First-principles data

Formula; Case; Theory; Remark; ⁷⁵As nuclear quadrupole coupling constant [MHz]; N↑ − N↓ in the atom's Voronoi cell [electrons]
GaAs; V_Ga–Sn_Ga pair, charge -1, spin 1/2, about C1 symmetry, nucleus: As with 3 Ga at 2.42 to 2.45 Å, 3.66 Å from the atom with the most spin; PBEsol on HSE06 geometries; "probably depends on the cell's size; sensitive to the k-mesh"; -44.8; 0.043